BePbSn2As4 (beryllium lead tin arsenide) (space group I-4, no. 82) / PET-MAD-S 1.6 (machine-learned potential) / atomic volume: 27.5 Å^3/atom
Fe2CuCo2NiGa2 (space group P-4m2, no. 115) / SevenNet-l3i5 (machine-learned potential) / atomic volume: 11.9 Å^3/atom
NbWO4 (niobium tungsten oxide) (space group Cmmm, no. 65) / PBEsol+SOC / calculated energy band gap: 0.00 eV
Ba3SrCu4O8 (barium strontium copper oxide) (space group Cm, no. 8) / r²SCAN (remark: doubtful) / longest Cu bond length in the first coordination shell: 2.051 Å